Computed values

Q: What does r2SCAN meta-GGA give for Sc2CoPt (Fm-3m, No. 225)?
A: The electronic density of states N(EF) with SO coupling is 0.32 per eV per atom and the cohesive energy per atom with spin-orbit coupling (SOC) is 5.30 eV atom⁻¹.